Calculated properties

compound, symmetry, system, method, remark, result, experiment
orthorhombic HfNbO8Ti2, Cmm2, [100]–[001] shear strain: +3%, WC, doubtful, density of electronic states g(E) within roughly 0.4 eV on either side of the Fermi level 0.354 states/eV per atom; spin polarization P close to the Fermi level 28.22 %, -
trigonal ordered TiS1.25Se0.25Te0.5, P3m1, at a pressure of 2 GPa, DFT-r2SCAN, doubtful, density of electronic states g(E) within roughly 0.4 eV on either side of the Fermi level 0.528 states/eV per atom, -
monoclinic F5W2, C2/c, -, rSCAN, -, density of electronic states g(E) within roughly 0.4 eV on either side of the Fermi level 0.675 states/eV per atom, -
spinel LiO4Ti2, -, under biaxial strain of -0.75% in the (001) plane, RPBE, -, density of electronic states g(E) within roughly 0.4 eV on either side of the Fermi level 0.366 states/eV per atom; ΔE vs. the undeformed cell 0.685 meV atom⁻¹; ⟨σ_∥⟩ (tension positive) -1.361 GPa, -
orthorhombic B2InP3, Cmcm, -, DFT-PBEsol, -, density of electronic states g(E) within roughly 0.4 eV on either side of the Fermi level 0.255 states/eV per atom, -
tetragonal CdPbTi2, P4/mmm, -, DFT-PBE, -, density of electronic states g(E) within roughly 0.4 eV on either side of the Fermi level 0.910 states/eV per atom; energy relative to the Pmmm ordering -24.36 meV atom⁻¹, -
rhombohedral Au2CuSn3, R-3c, at a pressure of 3 GPa, RPBE, "doubtful: the average over energy may be far from the value at the Fermi level itself, and can even change the other way", density of electronic states g(E) within roughly 0.4 eV on either side of the Fermi level 0.335 states/eV per atom, -
monoclinic HLiNbO10P3, C2, -, DFT-PBE, doubtful, density of electronic states g(E) within roughly 0.4 eV on either side of the Fermi level 0.445 states/eV per atom, -
tetragonal AsIn2Pt8, P4/mmm, -, DFT-PBE, -, density of electronic states g(E) within roughly 0.4 eV on either side of the Fermi level 0.407 states/eV per atom, -
monoclinic ordered W0.5Mo0.5Se0.75Te1.25, Pm, under biaxial strain of -1.5% in the (001) plane, r²SCAN+D3(BJ), -, density of electronic states g(E) within roughly 0.4 eV on either side of the Fermi level 0.238 states/eV per atom; ΔE vs. the undeformed cell 5.990 meV atom⁻¹; ⟨σ_∥⟩ (tension positive) -2.792 GPa, -
orthorhombic Mo3S8Zr, Pmm2, under biaxial strain of -1.2% in the (010) plane, rev-vdW-DF2, "doubtful: the average over energy may be far from the value at the Fermi level itself, and can even change the other way", density of electronic states g(E) within roughly 0.4 eV on either side of the Fermi level 0.306 states/eV per atom, -
tetragonal iron, I4/mmm, -, DFT (LDA), -, density of electronic states g(E) within roughly 0.4 eV on either side of the Fermi level 1.417 states/eV per atom; largest on-site spin moment 1.283 μB, "Fe (γ (fcc), Fm-3m): ordered moment 0.7 μB (for Fe, approximate, metastable γ-Fe at low temperature)"